{"compound": "monoclinic HfO2", "space_group": "P21/c", "system": "P on Hf's site, net spin 0 μB at charge +1 and 1 μB at charge 0, in a metastable form at charge +1", "method": "HISS", "remark": "one charge is never the lowest (negative U); such values missed their lab check", "E_opt (vertical), electron photoionization to the conduction band from charge 0 [eV]": 5.92}